First-principles data

Crystal & Symmetry & System & Theory & Remark & Result & experiment \\
\hline
AlPS$_4$ & I222 & +0.8% (001) biaxial strain & r2SCAN+D3(BJ) & - & lowest Γ-point phonon frequency excluding acoustic modes (imaginary reported as negative) 74.13 1/cm & - \\
CoGePdSi & Pm & - & PET-OMat-S (machine-learned potential) & - & lowest Γ-point phonon frequency excluding acoustic modes (imaginary reported as negative) 108.0 1/cm & - \\
AsCuNiSb & P3m1 & - & PET-OMat-S (machine-learned potential) & - & lowest Γ-point phonon frequency excluding acoustic modes (imaginary reported as negative) 99.25 1/cm & - \\
AlIn$_5$N$_6$ & Pmm2 & - & MACE-MPA-0 (machine-learned potential) & - & lowest Γ-point phonon frequency excluding acoustic modes (imaginary reported as negative) 63.92 1/cm & - \\
Ga$_4$Na & I4/mmm & uniaxially strained by +1% along [001], zero transverse strain & AM05 & - & lowest Γ-point phonon frequency excluding acoustic modes (imaginary reported as negative) 49.06 1/cm & - \\
half-Heusler HfNiSi & - & - & r2SCAN meta-GGA & - & lowest Γ-point phonon frequency excluding acoustic modes (imaginary reported as negative) 243.3 1/cm & - \\
MoReS$_4$ & - & 2D sheet, in-plane strain: +2%, biaxial & DFT-LDA & - & lowest Γ-point phonon frequency excluding acoustic modes (imaginary reported as negative) 111.0 1/cm & - \\
CoFePt$_2$ & Cmmm & - & PET-OMat-S (machine-learned potential) & - & lowest Γ-point phonon frequency excluding acoustic modes (imaginary reported as negative) 52.33 1/cm & - \\
CuPt-ordered GaInSb$_2$ & - & - & DFT-LDA & - & lowest Γ-point phonon frequency excluding acoustic modes (imaginary reported as negative) 34.98 1/cm & - \\
SeSnTeZn & R3m & - & SevenNet-l3i5 (machine-learned potential) & doubtful: it relaxed to a cell whose proportions differ from the given one's by over 8% & lowest Γ-point phonon frequency excluding acoustic modes (imaginary reported as negative) 15.10 1/cm & - \\
AgCl & P6$_3$mc & - & DFT (PBE) & - & lowest Γ-point phonon frequency excluding acoustic modes (imaginary reported as negative) 20.64 1/cm & - \\
Mg$_4$Pd & Ccce & - & PET-OMat-S (machine-learned potential) & - & lowest Γ-point phonon frequency excluding acoustic modes (imaginary reported as negative) 57.02 1/cm & - \\
C$_5$Si$_4$Sn & P3m1 & -1.2% (0001) biaxial strain & DFT (PBE) & - & lowest Γ-point phonon frequency excluding acoustic modes (imaginary reported as negative) 101.6 1/cm & - \\
C$_2$SiTi & R3m & uniaxially strained by +1.6% along [0001] & DFT (PBEsol) & - & lowest Γ-point phonon frequency excluding acoustic modes (imaginary reported as negative) 162.0 1/cm & - \\
cassiterite (O$_2$Sn) & - & uniaxially strained by +2% along [001] & SevenNet-l3i5+D3(BJ) (machine-learned potential) & - & lowest Γ-point phonon frequency excluding acoustic modes (imaginary reported as negative) 102.4 1/cm & - \\
InBPSb & Pmm2 & - & DFT-LDA & - & lowest Γ-point phonon frequency excluding acoustic modes (imaginary reported as negative) 53.86 1/cm & - \\
GeSi3 & P3m1 & - & DFT-LDA & - & lowest Γ-point phonon frequency excluding acoustic modes (imaginary reported as negative) 87.17 1/cm & - \\
AlMg & R$\bar{3}$m & - & DFT (PBE) & - & lowest Γ-point phonon frequency excluding acoustic modes (imaginary reported as negative) 148.7 1/cm & - \\
cubic BaTiO3 & Pm-3m & - & DFT (PBE) & - & lowest Γ-point phonon frequency excluding acoustic modes (imaginary reported as negative) -247.5 1/cm; mean high-frequency relative permittivity 6.782; n$_∞$ (orientational average) 2.604; optical birefringence (extraordinary minus ordinary) 0.000 & refractive index = 2.4 (cubic, single crystal, approximate, above Curie point, interferometry); BaTiO3 (P4mm): electronic permittivity = 5.76 (square of refractive index), size of the birefringence = 0.064 (single crystal, at 600 nm) \\
CrIn$_2$O$_6$ & P$\bar{3}$1m & - & DFT (PBEsol) & - & lowest Γ-point phonon frequency excluding acoustic modes (imaginary reported as negative) -133.6 1/cm & - \\
Cl$_{12}$Cs$_4$GeHf & R$\bar{3}$m & - & PET-OMat-S (machine-learned potential) & - & lowest Γ-point phonon frequency excluding acoustic modes (imaginary reported as negative) 21.89 1/cm & - \\
Co$_2$FeMg & P4/mmm & - & MACE-MPA-0 (machine-learned potential) & - & lowest Γ-point phonon frequency excluding acoustic modes (imaginary reported as negative) 156.0 1/cm & - \\
cubic BiNa$_3$ & - & - & PET-OMat-S (machine-learned potential) & - & lowest Γ-point phonon frequency excluding acoustic modes (imaginary reported as negative) 67.09 1/cm & - \\
C$_3$N$_3$Ta$_5$V & Imm2 & - & PET-OMat-S (machine-learned potential) & - & lowest Γ-point phonon frequency excluding acoustic modes (imaginary reported as negative) 117.1 1/cm & - \\
RhCd2 & P4/mmm & +0.8% biaxial strain in the (001) plane & WC & - & lowest Γ-point phonon frequency excluding acoustic modes (imaginary reported as negative) 78.61 1/cm & - \\
Ga$_2$InSb$_3$ & I$\bar{4}$m2 & +2.4% (100) biaxial strain & r2SCAN meta-GGA & - & lowest Γ-point phonon frequency excluding acoustic modes (imaginary reported as negative) 44.44 1/cm & - \\
AlB$_3$N$_4$ & Imm2 & pressure: 1.5 GPa & PET-MAD-S 1.6+D3(BJ) (machine-learned potential) & - & lowest Γ-point phonon frequency excluding acoustic modes (imaginary reported as negative) -214.6 1/cm & - \\
Ag$_6$TlZn & P4/mmm & - & PET-OMAD-S (machine-learned potential) & - & lowest Γ-point phonon frequency excluding acoustic modes (imaginary reported as negative) 57.62 1/cm & - \\
CaPbZr2O6 & Amm2 & - & SevenNet-0 (machine-learned potential) & - & lowest Γ-point phonon frequency excluding acoustic modes (imaginary reported as negative) 47.73 1/cm & - \\
AlN$_2$Sc & P4/mmm & shear strain of +1.5% between the [100] and [001] directions & DFT (PBEsol) & - & lowest Γ-point phonon frequency excluding acoustic modes (imaginary reported as negative) 188.6 1/cm & - \\
zinc-blende GaAs & F-43m & +1.5% biaxial strain in the (110) plane & GFN1-xTB (tight binding) & - & lowest Γ-point phonon frequency excluding acoustic modes (imaginary reported as negative) 200.4 1/cm & - \\
Ag2Ca2SbAs & Pmm2 & - & MACE-MPA-0 (machine-learned potential) & - & lowest Γ-point phonon frequency excluding acoustic modes (imaginary reported as negative) 39.89 1/cm & - \\